Computed values

| Formula | Symmetry | Method | Result |
|---|---|---|---|
| Zn3Sc2Hf | P4/mmm | HSE06 hybrid DFT | density of states within about 0.2 eV of the Fermi level 0.523 states/eV per atom |
| Ba2ScAgO4 | P4/mmm | HSE06 hybrid DFT | computed band gap 3.22 eV |